Computed values

Task: estimate the r2SCAN meta-GGA result for trigonal LaIrSbO6 (#149).
Answer: reflectance at 589 nm 15.52 %, refractive index at a wavelength of 589 nm 2.293, extinction coefficient at 589 nm 0.112, refractive index at a wavelength of 193 nm 2.398 and extinction coefficient at 193 nm 1.176

Q: What does MS2 give for cubic Ni2AuSn (#216)?
A: The N(E) within ~0.2 eV of EF is 0.613 states/eV per atom and the average Fermi velocity is 5.893 10⁵ m/s.

Task: estimate the r2SCAN meta-GGA result for tetragonal MnPt3Ni12 (#123).
Answer: average volume per atom 12 Å^3/atom

Task: estimate the DFT (PBEsol) result for monoclinic ordered PbS0.25Se0.25Te0.5 (#5).
Answer: average volume per atom 30 Å^3/atom

Task: estimate the DFT (PBEsol) result for orthorhombic ScZr2Au3Al3 (#38) (+1% biaxial strain parallel to (001)).
Answer: N(E) within ~0.2 eV of EF 0.431 states/eV per atom, E(ε) − E(0) 2.384 meV per atom and average in-plane stress (tensile positive) 2.035 GPa

Q: What does v2-sregTM give for orthorhombic HfVNb2N2 (#38)?
A: The N(E) within ~0.2 eV of EF is 0.729 states/eV per atom.

Q: What does DFT (PBEsol) give for cubic Mg2RuH6 (#225)?
A: The CBM effective mass is 0.71 m_0.

Q: What does DFT (PBEsol) give for KRuO3 (R-3) (+1.5% biaxial strain in the (0001) plane) (remark: doubtful: the average over energy may be far from the value at the Fermi level itself, and can even change the other way)?
A: The N(E) within ~0.2 eV of EF is 0.576 states/eV per atom.

Task: estimate the DFT (PBEsol) result for cubic CuIn4 (#229).
Answer: enthalpy of formation 0.1 eV per atom

Q: What does DFT (PBEsol) give for hexagonal NiCu6In (#187)?
A: The N(E) within ~0.2 eV of EF is 0.417 states/eV per atom.

Task: estimate the MACE-MPA-0 (machine-learned potential) result for W3MoMn8 (P3m1) (remark: without LO-TO splitting).
Answer: highest phonon wavenumber at q = 0 (without LO–TO splitting) 276 cm-1

Q: What does M05-2X give for orthorhombic FrKMnF5 (#47) (under +1.8% shear between [001] and [100])?
A: The magnetic moment is 0.0 Bohr magnetons per atom.

Q: What does GW (G0W0 from PBEsol) give for cubic Mn2CoSn (#216) (external pressure of 20 GPa) (remark: doubtful: the cells may be in different spin or electronic states, so their differences needn't come from the stated change)?
A: The N(E) within ~0.2 eV of EF is 0.944 states/eV per atom and the spin polarization near the Fermi level is 95.99 %.

Task: estimate the r2SCAN meta-GGA result for orthorhombic ordered Sr0.5Ca0.5F2 (#63).
Answer: lattice parameter a 4.209 angstrom, unit-cell edge length b 17.28 angstrom, lattice parameter c 5.863 angstrom, density 3.173 g/cm^3 and mean nearest-neighbour (NN) spacing 2.281 angstrom

Task: estimate the GAM result for tetragonal In2SnS (#122) (+4.5% biaxial strain parallel to (001)).
Answer: calculated energy gap 0.0 eV

Task: estimate the r2SCAN meta-GGA result for Nb3Mo2Cu (Cmmm).
Answer: average volume per atom 16 Å^3/atom